Relaxed structures from a DFT study of CH2OH adsorbed on Ir(111) precovered with 1.9 (EtCp) per nm²

They can include metastable forms and reference structures, such as a clean host or a free molecule. Learned potentials proposed many of the starting structures, and made any amorphous part.

A slab (C22H30Ir150O), relaxed in rev-vdW-DF2 with the first 100 atoms held:
203
Lattice="13.643 0 0 -6.8215 11.8152 0 0 0 30" pbc="T T F"
Ir 1.364 0.788 6
Ir 4.093 0.788 6
Ir 6.821 0.788 6
Ir 9.55 0.788 6
Ir 12.279 0.788 6
Ir 0 3.151 6
Ir 2.729 3.151 6
Ir 5.457 3.151 6
Ir 8.186 3.151 6
Ir 10.914 3.151 6
Ir -1.364 5.514 6
Ir 1.364 5.514 6
Ir 4.093 5.514 6
Ir 6.822 5.514 6
Ir 9.55 5.514 6
Ir -2.729 7.877 6
Ir 0 7.877 6
Ir 2.729 7.877 6
Ir 5.457 7.877 6
Ir 8.186 7.877 6
Ir -4.093 10.24 6
Ir -1.364 10.24 6
Ir 1.364 10.24 6
Ir 4.093 10.24 6
Ir 6.822 10.24 6
Ir 0 0 8.228
Ir 2.729 0 8.228
Ir 5.457 0 8.228
Ir 8.186 0 8.228
Ir 10.914 0 8.228
Ir -1.364 2.363 8.228
Ir 1.364 2.363 8.228
Ir 4.093 2.363 8.228
Ir 6.822 2.363 8.228
Ir 9.55 2.363 8.228
Ir -2.729 4.726 8.228
Ir 0 4.726 8.228
Ir 2.729 4.726 8.228
Ir 5.457 4.726 8.228
Ir 8.186 4.726 8.228
Ir -4.093 7.089 8.228
Ir -1.364 7.089 8.228
Ir 1.364 7.089 8.228
Ir 4.093 7.089 8.228
Ir 6.821 7.089 8.228
Ir -5.457 9.452 8.228
Ir -2.729 9.452 8.228
Ir 0 9.452 8.228
Ir 2.729 9.452 8.228
Ir 5.457 9.452 8.228
Ir 0 1.575 10.456
Ir 2.729 1.575 10.456
Ir 5.457 1.575 10.456
Ir 8.186 1.575 10.456
Ir 10.914 1.575 10.456
Ir -1.364 3.938 10.456
Ir 1.364 3.938 10.456
Ir 4.093 3.938 10.456
Ir 6.822 3.938 10.456
Ir 9.55 3.938 10.456
Ir -2.729 6.301 10.456
Ir 0 6.301 10.456
Ir 2.729 6.301 10.456
Ir 5.457 6.301 10.456
Ir 8.186 6.301 10.456
Ir -4.093 8.665 10.456
Ir -1.364 8.665 10.456
Ir 1.364 8.665 10.456
Ir 4.093 8.665 10.456
Ir 6.821 8.665 10.456
Ir -5.457 11.027 10.456
Ir -2.729 11.027 10.456
Ir 0 11.027 10.456
Ir 2.729 11.027 10.456
Ir 5.457 11.027 10.456
Ir 1.364 0.788 12.684
Ir 4.093 0.788 12.684
Ir 6.821 0.788 12.684
Ir 9.55 0.788 12.684
Ir 12.279 0.788 12.684
Ir 0 3.151 12.684
Ir 2.729 3.151 12.684
Ir 5.457 3.151 12.684
Ir 8.186 3.151 12.684
Ir 10.914 3.151 12.684
Ir -1.364 5.514 12.684
Ir 1.364 5.514 12.684
Ir 4.093 5.514 12.684
Ir 6.822 5.514 12.684
Ir 9.55 5.514 12.684
Ir -2.729 7.877 12.684
Ir 0 7.877 12.684
Ir 2.729 7.877 12.684
Ir 5.457 7.877 12.684
Ir 8.186 7.877 12.684
Ir -4.093 10.24 12.684
Ir -1.364 10.24 12.684
Ir 1.364 10.24 12.684
Ir 4.093 10.24 12.684
Ir 6.822 10.24 12.684
Ir -0.002 0.016 14.904
Ir 2.739 0.01 14.928
Ir 8.204 0.002 14.903
Ir -1.352 2.353 14.911
Ir 1.364 2.362 14.911
Ir 4.082 2.355 14.909
Ir 6.824 2.383 14.905
Ir 9.552 2.379 14.904
Ir 0.007 4.725 14.905
Ir 2.722 4.724 14.907
Ir 5.467 4.712 14.92
Ir 8.188 4.721 14.91
Ir 10.908 4.715 14.912
Ir -1.362 7.098 14.897
Ir 1.368 7.096 14.898
Ir 4.096 7.106 14.918
Ir 6.82 7.078 14.892
Ir 9.55 7.075 14.888
Ir -2.724 9.443 14.894
Ir -0.007 9.441 14.917
Ir 5.435 9.443 14.907
Ir 2.728 9.455 14.914
Ir 8.18 9.455 14.889
Ir -1.367 11.811 14.899
Ir 4.082 11.806 14.908
Ir 8.19 1.565 17.045
Ir -2.698 6.324 17.048
Ir -5.47 10.985 17.042
Ir 5.47 11.037 17.045
Ir -0.006 11.065 17.037
Ir 5.455 1.566 17.064
Ir 10.919 1.581 17.06
Ir 4.107 3.946 17.058
Ir -1.376 3.954 17.05
Ir -0.008 6.318 17.067
Ir 2.734 6.287 17.059
Ir 5.445 6.308 17.056
Ir 8.189 6.329 17.137
Ir 1.353 8.647 17.132
Ir -4.128 8.66 17.053
Ir 6.835 8.663 17.056
Ir -2.73 11.02 17.089
Ir 1.361 3.986 17.177
Ir -1.39 8.683 17.223
Ir -0.024 1.58 17.276
Ir 2.747 1.585 17.269
Ir 6.801 3.929 17.309
Ir 9.578 3.938 17.273
Ir 4.12 8.649 17.328
Ir 2.725 11.054 17.273
C 1.362 3.401 19.234
C 8.227 5.763 19.186
C 1.819 8.936 19.181
C -1.753 9.153 19.223
C 0.62 1.101 19.313
C 2.108 1.097 19.305
C 0.179 2.469 19.273
C 2.544 2.467 19.254
C 8.967 3.488 19.316
C 7.043 4.852 19.286
C 9.412 4.854 19.262
C 3.203 8.389 19.301
C 1.991 10.421 19.255
C 3.392 10.741 19.315
H -1.469 11.128 19.282
C 7.469 3.476 19.363
C 4.164 9.459 19.399
O -2.256 10.536 19.35
H 0.111 6.027 19.5
H -2.558 8.531 19.636
H 2.684 0.275 19.733
H -0.78 2.796 19.681
H 3.494 2.811 19.67
H 6.095 5.194 19.707
H 10.372 5.2 19.651
H 3.375 7.393 19.713
H 6.078 7.443 19.746
H 6.228 9.967 19.732
H 1.208 11.07 19.652
H 0.05 0.285 19.759
H 9.546 2.673 19.757
H 8.24 6.656 19.82
H 1.054 8.475 19.819
H -0.849 9.065 19.844
H 3.789 11.651 19.772
H 7.105 1.427 19.879
H 5.677 2.461 19.957
H 2.356 5.079 20.113
C 6.755 2.43 20.184
C 1.439 4.491 20.301
C 5.414 9.432 20.253
C 0.245 5.43 20.424
H -0.697 4.886 20.595
C 5.892 8.043 20.65
H 6.83 8.105 21.221
H 5.185 10.021 21.164
H 1.59 3.982 21.276
H 0.386 6.129 21.264
H 5.15 7.518 21.272
C 6.99 2.64 21.686
H 8.062 2.593 21.934
H 6.615 3.623 22.009
H 6.473 1.868 22.274

A slab (C22H30Ir150O), relaxed in rev-vdW-DF2 with the first 100 atoms held:
203
Lattice="13.643 0 0 -6.8215 11.8152 0 0 0 30" pbc="T T F"
Ir 1.364 0.788 6
Ir 4.093 0.788 6
Ir 6.821 0.788 6
Ir 9.55 0.788 6
Ir 12.279 0.788 6
Ir 0 3.151 6
Ir 2.729 3.151 6
Ir 5.457 3.151 6
Ir 8.186 3.151 6
Ir 10.914 3.151 6
Ir -1.364 5.514 6
Ir 1.364 5.514 6
Ir 4.093 5.514 6
Ir 6.822 5.514 6
Ir 9.55 5.514 6
Ir -2.729 7.877 6
Ir 0 7.877 6
Ir 2.729 7.877 6
Ir 5.457 7.877 6
Ir 8.186 7.877 6
Ir -4.093 10.24 6
Ir -1.364 10.24 6
Ir 1.364 10.24 6
Ir 4.093 10.24 6
Ir 6.822 10.24 6
Ir 0 0 8.228
Ir 2.729 0 8.228
Ir 5.457 0 8.228
Ir 8.186 0 8.228
Ir 10.914 0 8.228
Ir -1.364 2.363 8.228
Ir 1.364 2.363 8.228
Ir 4.093 2.363 8.228
Ir 6.822 2.363 8.228
Ir 9.55 2.363 8.228
Ir -2.729 4.726 8.228
Ir 0 4.726 8.228
Ir 2.729 4.726 8.228
Ir 5.457 4.726 8.228
Ir 8.186 4.726 8.228
Ir -4.093 7.089 8.228
Ir -1.364 7.089 8.228
Ir 1.364 7.089 8.228
Ir 4.093 7.089 8.228
Ir 6.821 7.089 8.228
Ir -5.457 9.452 8.228
Ir -2.729 9.452 8.228
Ir 0 9.452 8.228
Ir 2.729 9.452 8.228
Ir 5.457 9.452 8.228
Ir 0 1.575 10.456
Ir 2.729 1.575 10.456
Ir 5.457 1.575 10.456
Ir 8.186 1.575 10.456
Ir 10.914 1.575 10.456
Ir -1.364 3.938 10.456
Ir 1.364 3.938 10.456
Ir 4.093 3.938 10.456
Ir 6.822 3.938 10.456
Ir 9.55 3.938 10.456
Ir -2.729 6.301 10.456
Ir 0 6.301 10.456
Ir 2.729 6.301 10.456
Ir 5.457 6.301 10.456
Ir 8.186 6.301 10.456
Ir -4.093 8.665 10.456
Ir -1.364 8.665 10.456
Ir 1.364 8.665 10.456
Ir 4.093 8.665 10.456
Ir 6.821 8.665 10.456
Ir -5.457 11.027 10.456
Ir -2.729 11.027 10.456
Ir 0 11.027 10.456
Ir 2.729 11.027 10.456
Ir 5.457 11.027 10.456
Ir 1.364 0.788 12.684
Ir 4.093 0.788 12.684
Ir 6.821 0.788 12.684
Ir 9.55 0.788 12.684
Ir 12.279 0.788 12.684
Ir 0 3.151 12.684
Ir 2.729 3.151 12.684
Ir 5.457 3.151 12.684
Ir 8.186 3.151 12.684
Ir 10.914 3.151 12.684
Ir -1.364 5.514 12.684
Ir 1.364 5.514 12.684
Ir 4.093 5.514 12.684
Ir 6.822 5.514 12.684
Ir 9.55 5.514 12.684
Ir -2.729 7.877 12.684
Ir 0 7.877 12.684
Ir 2.729 7.877 12.684
Ir 5.457 7.877 12.684
Ir 8.186 7.877 12.684
Ir -4.093 10.24 12.684
Ir -1.364 10.24 12.684
Ir 1.364 10.24 12.684
Ir 4.093 10.24 12.684
Ir 6.822 10.24 12.684
Ir 12.265 2.346 14.901
Ir 1.355 2.364 14.897
Ir 4.101 2.369 14.877
Ir 6.823 2.363 14.899
Ir 9.564 2.352 14.913
Ir 0 4.743 14.909
Ir 2.733 4.743 14.895
Ir 8.179 4.747 14.91
Ir 10.915 4.721 14.875
Ir 5.457 4.756 14.908
Ir -1.346 7.084 14.909
Ir 1.362 7.094 14.91
Ir 4.092 7.084 14.931
Ir 6.819 7.089 14.909
Ir 9.538 7.079 14.899
Ir 0.022 9.441 14.908
Ir -2.729 9.463 14.909
Ir 2.722 9.453 14.929
Ir 5.46 9.458 14.929
Ir 8.177 9.455 14.91
Ir -4.089 11.814 14.896
Ir -1.371 11.805 14.896
Ir 1.373 11.804 14.901
Ir 4.095 11.813 14.911
Ir 6.807 11.796 14.936
Ir 6.809 3.895 17.047
Ir -4.06 8.648 17.037
Ir -1.386 8.683 17.044
Ir 4.091 8.662 17.032
Ir 0.033 1.595 17.051
Ir 2.736 1.618 17.06
Ir 5.448 1.573 17.074
Ir 8.146 1.591 17.051
Ir -1.383 3.945 17.061
Ir 1.363 3.905 17.053
Ir 4.083 3.916 17.066
Ir 9.565 3.943 17.057
Ir -2.737 6.277 17.053
Ir 2.721 6.273 17.134
Ir 6.837 8.667 17.125
Ir -5.438 11.03 17.093
Ir -0.025 11.045 17.066
Ir 2.695 11.043 17.136
Ir -2.746 11.021 17.219
Ir 10.902 1.621 17.3
Ir -0.046 6.275 17.297
Ir 5.453 6.279 17.281
Ir 8.225 6.273 17.3
Ir 1.341 8.675 17.285
Ir 5.461 11.035 17.285
C 2.227 6.554 19.185
C 6.852 8.122 19.182
C -3.28 10.981 19.236
C 3.17 11.334 19.187
C 12.336 0.011 19.325
H 1.995 0.396 19.275
C 10.192 0.996 19.279
C 6.128 5.838 19.321
C 0.855 5.973 19.276
C 5.673 7.201 19.267
C 8.039 7.221 19.276
C 2.015 8.035 19.269
C 0.605 8.318 19.32
C 4.55 10.76 19.267
C 11.597 1.314 19.365
C 7.627 5.84 19.36
C -0.138 7.017 19.358
O -4.722 11.234 19.387
H 9.411 1.647 19.68
H 0.693 4.968 19.674
H 4.722 7.526 19.689
H 8.99 7.579 19.677
H 2.768 8.697 19.698
H 4.737 9.772 19.689
H -3.119 9.989 19.68
H 5.559 5.02 19.769
H 2.996 6.107 19.83
H -2.121 7.679 19.843
H 6.862 9.018 19.817
H 0.179 9.219 19.768
H 2.393 10.901 19.831
H 6.498 11.721 19.788
H -2.73 11.751 19.797
H -0.458 2.669 19.862
H 11.57 3.387 19.906
H 8.013 3.792 19.866
H 9.441 4.835 19.898
H -1.899 5.928 19.907
C 12.14 2.477 20.162
C 8.37 4.795 20.159
C -1.415 6.888 20.154
C 12.059 2.209 21.671
C 8.185 5.006 21.669
C -1.152 6.976 21.664
H -0.688 7.936 21.936
H 12.635 1.314 21.951
H 11.017 2.053 21.989
H 7.124 4.952 21.954
H 8.569 5.99 21.98
H -0.478 6.171 21.993
H -1.179 3.061 22.239
H 8.726 4.234 22.237
H -2.093 6.885 22.228

A slab (C22H30Ir150O), relaxed in rev-vdW-DF2 with the first 100 atoms held:
203
Lattice="13.643 0 0 -6.8215 11.8152 0 0 0 30" pbc="T T F"
Ir 1.364 0.788 6
Ir 4.093 0.788 6
Ir 6.821 0.788 6
Ir 9.55 0.788 6
Ir 12.279 0.788 6
Ir 0 3.151 6
Ir 2.729 3.151 6
Ir 5.457 3.151 6
Ir 8.186 3.151 6
Ir 10.914 3.151 6
Ir -1.364 5.514 6
Ir 1.364 5.514 6
Ir 4.093 5.514 6
Ir 6.822 5.514 6
Ir 9.55 5.514 6
Ir -2.729 7.877 6
Ir 0 7.877 6
Ir 2.729 7.877 6
Ir 5.457 7.877 6
Ir 8.186 7.877 6
Ir -4.093 10.24 6
Ir -1.364 10.24 6
Ir 1.364 10.24 6
Ir 4.093 10.24 6
Ir 6.822 10.24 6
Ir 0 0 8.228
Ir 2.729 0 8.228
Ir 5.457 0 8.228
Ir 8.186 0 8.228
Ir 10.914 0 8.228
Ir -1.364 2.363 8.228
Ir 1.364 2.363 8.228
Ir 4.093 2.363 8.228
Ir 6.822 2.363 8.228
Ir 9.55 2.363 8.228
Ir -2.729 4.726 8.228
Ir 0 4.726 8.228
Ir 2.729 4.726 8.228
Ir 5.457 4.726 8.228
Ir 8.186 4.726 8.228
Ir -4.093 7.089 8.228
Ir -1.364 7.089 8.228
Ir 1.364 7.089 8.228
Ir 4.093 7.089 8.228
Ir 6.821 7.089 8.228
Ir -5.457 9.452 8.228
Ir -2.729 9.452 8.228
Ir 0 9.452 8.228
Ir 2.729 9.452 8.228
Ir 5.457 9.452 8.228
Ir 0 1.575 10.456
Ir 2.729 1.575 10.456
Ir 5.457 1.575 10.456
Ir 8.186 1.575 10.456
Ir 10.914 1.575 10.456
Ir -1.364 3.938 10.456
Ir 1.364 3.938 10.456
Ir 4.093 3.938 10.456
Ir 6.822 3.938 10.456
Ir 9.55 3.938 10.456
Ir -2.729 6.301 10.456
Ir 0 6.301 10.456
Ir 2.729 6.301 10.456
Ir 5.457 6.301 10.456
Ir 8.186 6.301 10.456
Ir -4.093 8.665 10.456
Ir -1.364 8.665 10.456
Ir 1.364 8.665 10.456
Ir 4.093 8.665 10.456
Ir 6.821 8.665 10.456
Ir -5.457 11.027 10.456
Ir -2.729 11.027 10.456
Ir 0 11.027 10.456
Ir 2.729 11.027 10.456
Ir 5.457 11.027 10.456
Ir 1.364 0.788 12.684
Ir 4.093 0.788 12.684
Ir 6.821 0.788 12.684
Ir 9.55 0.788 12.684
Ir 12.279 0.788 12.684
Ir 0 3.151 12.684
Ir 2.729 3.151 12.684
Ir 5.457 3.151 12.684
Ir 8.186 3.151 12.684
Ir 10.914 3.151 12.684
Ir -1.364 5.514 12.684
Ir 1.364 5.514 12.684
Ir 4.093 5.514 12.684
Ir 6.822 5.514 12.684
Ir 9.55 5.514 12.684
Ir -2.729 7.877 12.684
Ir 0 7.877 12.684
Ir 2.729 7.877 12.684
Ir 5.457 7.877 12.684
Ir 8.186 7.877 12.684
Ir -4.093 10.24 12.684
Ir -1.364 10.24 12.684
Ir 1.364 10.24 12.684
Ir 4.093 10.24 12.684
Ir 6.822 10.24 12.684
Ir 0.008 0.007 14.898
Ir 2.729 0.008 14.905
Ir 5.468 0 14.907
Ir 10.91 0 14.891
Ir -1.353 2.356 14.903
Ir 1.366 2.357 14.914
Ir 4.077 2.35 14.915
Ir 6.824 2.378 14.905
Ir 9.546 2.382 14.902
Ir 0.005 4.723 14.9
Ir 2.719 4.721 14.904
Ir 5.47 4.717 14.914
Ir 8.185 4.725 14.918
Ir 10.901 4.713 14.916
Ir -1.362 7.097 14.901
Ir 1.366 7.11 14.911
Ir 4.096 7.089 14.888
Ir 6.83 7.092 14.916
Ir 9.545 7.081 14.892
Ir 2.713 9.447 14.9
Ir 5.467 9.447 14.905
Ir 8.179 9.443 14.908
Ir -2.723 9.451 14.902
Ir 0.001 9.455 14.914
Ir 1.349 11.811 14.908
Ir 8.189 1.567 17.045
Ir -1.372 3.944 17.047
Ir 0.002 6.28 17.05
Ir -5.453 11.002 17.044
Ir -2.746 11.033 17.047
Ir 2.758 11.044 17.044
Ir 5.452 1.574 17.061
Ir 10.91 1.559 17.062
Ir 4.1 3.956 17.054
Ir -2.708 6.318 17.051
Ir 2.742 6.307 17.07
Ir 5.424 6.323 17.051
Ir 8.204 6.327 17.147
Ir -4.087 8.664 17.07
Ir 4.093 8.652 17.064
Ir 5.425 11.033 17.056
Ir 1.366 3.959 17.17
Ir -1.381 8.647 17.165
Ir 6.801 8.69 17.217
Ir -0.034 1.564 17.254
Ir 2.754 1.58 17.303
Ir 6.797 3.939 17.267
Ir 9.581 3.946 17.303
Ir 1.38 8.639 17.325
Ir -0.01 11.054 17.255
C 1.341 3.317 19.206
C 8.208 5.727 19.195
C -0.857 8.973 19.203
C 0.569 1.047 19.298
C 2.054 1.034 19.315
C 0.146 2.419 19.266
C 2.529 2.396 19.328
C 8.9 3.442 19.324
C 7.412 3.468 19.308
C 7.001 4.847 19.263
C 9.386 4.799 19.323
C 6.737 8.878 19.321
C 1.467 9.529 19.331
C -0.703 10.46 19.257
C 0.693 10.8 19.299
C 0.541 8.422 19.355
H -4.984 9.214 19.399
H -2.658 6.198 19.638
H 2.719 6.501 19.572
H 5.854 9.461 19.623
H -1.496 11.101 19.644
H -0.006 0.222 19.718
H -0.81 2.762 19.666
H 4.092 3.812 19.724
H 6.052 5.212 19.662
H 0.202 6.325 19.671
H 6.636 7.855 19.725
H 1.094 11.719 19.73
H 2.599 0.196 19.755
H 9.451 2.608 19.766
H 6.822 2.665 19.752
H 8.219 6.613 19.842
H 2.467 9.493 19.765
H 4.574 2.119 19.897
H 1.333 4.197 19.862
H -2.216 4.514 19.921
H -1.625 8.534 19.857
O 7.865 9.546 19.878
C 3.752 2.826 20.098
C -3.026 5.246 20.072
C 0.728 7.164 20.172
C 2.164 6.771 20.492
H 2.713 7.589 20.982
H 0.179 7.337 21.121
H 2.187 5.903 21.169
C 3.471 2.899 21.605
C 10.335 5.432 21.569
H 9.567 6.2 21.743
H 2.654 3.6 21.83
H 3.184 1.912 21.998
H 9.985 4.493 22.024
H -2.394 5.745 22.096
H 4.365 3.237 22.15

A slab (C22H30Ir150O), relaxed in rev-vdW-DF2 with the first 100 atoms held:
203
Lattice="13.643 0 0 -6.8215 11.8152 0 0 0 30" pbc="T T F"
Ir 1.364 0.788 6
Ir 4.093 0.788 6
Ir 6.821 0.788 6
Ir 9.55 0.788 6
Ir 12.279 0.788 6
Ir 0 3.151 6
Ir 2.729 3.151 6
Ir 5.457 3.151 6
Ir 8.186 3.151 6
Ir 10.914 3.151 6
Ir -1.364 5.514 6
Ir 1.364 5.514 6
Ir 4.093 5.514 6
Ir 6.822 5.514 6
Ir 9.55 5.514 6
Ir -2.729 7.877 6
Ir 0 7.877 6
Ir 2.729 7.877 6
Ir 5.457 7.877 6
Ir 8.186 7.877 6
Ir -4.093 10.24 6
Ir -1.364 10.24 6
Ir 1.364 10.24 6
Ir 4.093 10.24 6
Ir 6.822 10.24 6
Ir 0 0 8.228
Ir 2.729 0 8.228
Ir 5.457 0 8.228
Ir 8.186 0 8.228
Ir 10.914 0 8.228
Ir -1.364 2.363 8.228
Ir 1.364 2.363 8.228
Ir 4.093 2.363 8.228
Ir 6.822 2.363 8.228
Ir 9.55 2.363 8.228
Ir -2.729 4.726 8.228
Ir 0 4.726 8.228
Ir 2.729 4.726 8.228
Ir 5.457 4.726 8.228
Ir 8.186 4.726 8.228
Ir -4.093 7.089 8.228
Ir -1.364 7.089 8.228
Ir 1.364 7.089 8.228
Ir 4.093 7.089 8.228
Ir 6.821 7.089 8.228
Ir -5.457 9.452 8.228
Ir -2.729 9.452 8.228
Ir 0 9.452 8.228
Ir 2.729 9.452 8.228
Ir 5.457 9.452 8.228
Ir 0 1.575 10.456
Ir 2.729 1.575 10.456
Ir 5.457 1.575 10.456
Ir 8.186 1.575 10.456
Ir 10.914 1.575 10.456
Ir -1.364 3.938 10.456
Ir 1.364 3.938 10.456
Ir 4.093 3.938 10.456
Ir 6.822 3.938 10.456
Ir 9.55 3.938 10.456
Ir -2.729 6.301 10.456
Ir 0 6.301 10.456
Ir 2.729 6.301 10.456
Ir 5.457 6.301 10.456
Ir 8.186 6.301 10.456
Ir -4.093 8.665 10.456
Ir -1.364 8.665 10.456
Ir 1.364 8.665 10.456
Ir 4.093 8.665 10.456
Ir 6.821 8.665 10.456
Ir -5.457 11.027 10.456
Ir -2.729 11.027 10.456
Ir 0 11.027 10.456
Ir 2.729 11.027 10.456
Ir 5.457 11.027 10.456
Ir 1.364 0.788 12.684
Ir 4.093 0.788 12.684
Ir 6.821 0.788 12.684
Ir 9.55 0.788 12.684
Ir 12.279 0.788 12.684
Ir 0 3.151 12.684
Ir 2.729 3.151 12.684
Ir 5.457 3.151 12.684
Ir 8.186 3.151 12.684
Ir 10.914 3.151 12.684
Ir -1.364 5.514 12.684
Ir 1.364 5.514 12.684
Ir 4.093 5.514 12.684
Ir 6.822 5.514 12.684
Ir 9.55 5.514 12.684
Ir -2.729 7.877 12.684
Ir 0 7.877 12.684
Ir 2.729 7.877 12.684
Ir 5.457 7.877 12.684
Ir 8.186 7.877 12.684
Ir -4.093 10.24 12.684
Ir -1.364 10.24 12.684
Ir 1.364 10.24 12.684
Ir 4.093 10.24 12.684
Ir 6.822 10.24 12.684
Ir -1.362 2.379 14.924
Ir 1.371 2.358 14.88
Ir 4.097 2.382 14.899
Ir 6.82 2.385 14.902
Ir 9.547 2.361 14.883
Ir -2.725 4.727 14.902
Ir 0.007 4.737 14.896
Ir 2.742 4.726 14.909
Ir 5.454 4.727 14.911
Ir 8.166 4.72 14.915
Ir -4.1 7.106 14.906
Ir -1.347 7.084 14.902
Ir 1.36 7.1 14.928
Ir 4.094 7.095 14.918
Ir 6.813 7.09 14.918
Ir -2.748 9.436 14.904
Ir 0.019 9.433 14.905
Ir 5.455 9.443 14.917
Ir 2.727 9.451 14.915
Ir 8.185 9.451 14.913
Ir -6.811 11.804 14.912
Ir -4.11 11.8 14.899
Ir -1.366 11.813 14.9
Ir 1.382 11.802 14.903
Ir 4.084 11.806 14.909
Ir 5.455 1.537 17.04
Ir 2.692 6.28 17.04
Ir 8.214 6.277 17.04
Ir -2.697 11.038 17.041
Ir -0.031 11.045 17.039
Ir 5.461 11.067 17.038
Ir 0.009 1.587 17.071
Ir 2.711 1.58 17.06
Ir 8.203 1.587 17.055
Ir 10.906 1.589 17.073
Ir -1.367 3.915 17.118
Ir 1.369 3.904 17.053
Ir 9.557 3.923 17.074
Ir -2.741 6.305 17.052
Ir 5.453 6.303 17.132
Ir -1.372 8.649 17.058
Ir 4.086 8.657 17.132
Ir 6.812 8.667 17.131
Ir -0.038 6.265 17.216
Ir 4.063 3.923 17.272
Ir 6.849 3.916 17.308
Ir -4.074 8.648 17.28
Ir 1.324 8.656 17.307
Ir -5.461 11.067 17.305
Ir 2.733 11.066 17.271
C -0.283 5.723 19.218
C 5.444 5.745 19.184
C 3.595 8.944 19.184
C 7.295 8.942 19.185
C 4.691 3.472 19.312
O -1.179 4.555 19.331
C 4.253 4.84 19.263
C 6.622 4.827 19.286
H -2.102 4.903 19.346
C 2.195 8.415 19.286
C 8.673 8.362 19.267
C -4.003 9.425 19.316
C 3.444 10.43 19.26
C 7.502 10.422 19.284
C 2.05 10.772 19.311
C 6.189 3.453 19.36
C 1.251 9.507 19.356
C -4.734 10.732 19.359
H 4.236 11.072 19.65
H 3.298 5.182 19.667
H 7.571 5.165 19.709
H 0.665 5.379 19.655
H 1.995 7.435 19.726
H 8.853 7.363 19.669
H 6.737 11.079 19.705
H 3.678 0.282 19.808
H 6.577 1.393 19.807
H 4.107 2.664 19.757
H -0.713 6.535 19.824
H 5.442 6.628 19.836
H 4.349 8.486 19.837
H 6.529 8.501 19.835
H -3.012 9.326 19.764
H -0.656 10.348 19.845
H 1.664 11.69 19.761
H -0.615 8.586 19.899
H 2.055 0.972 19.966
H 7.984 2.455 19.97
C 2.653 0.066 20.16
C 6.9 2.388 20.161
C -0.034 9.488 20.151
C 6.612 2.529 21.663
C 0.239 9.544 21.66
C -4.151 11.564 21.662
H 5.535 2.439 21.874
H 0.808 10.448 21.928
H -3.539 10.674 21.877
H 6.948 3.506 22.042
H 0.822 8.671 21.991
H -5.168 11.372 22.038
H 3.091 0.591 22.232
H 7.132 1.744 22.233
H -0.704 9.56 22.227
